Computed values

According to r²SCAN+rVV10, a regular C-O bond near the interface of SiO2 on 4H-SiC(1-100) (0.4 Å into the amorphous SiO2 from interface 1, total charge 0, reaction: C-O + H2 → C-H + H-O) (remark: one path at one site in one model; may include a change elsewhere in the stack; not checked against measurements) has an energy of the initial state relative to the neutral site alone and H2 in the gas of 0.19 eV, an energy of the transition state relative to the neutral site alone and H2 in the gas of 2.58 eV and an energy of the final state relative to the neutral site alone and H2 in the gas of -1.36 eV.